We ran DFT-LDA on the (100) surface of KMoPO5Cl (P4/nmm) (6.4 Å film) and found that its electron affinity is 4.2 eV.
When the (100) surface of Zn5SeTe4 (I-4m2) (6.4 Å film) is calculated with r2SCAN meta-GGA, the electron affinity is 3.6 eV.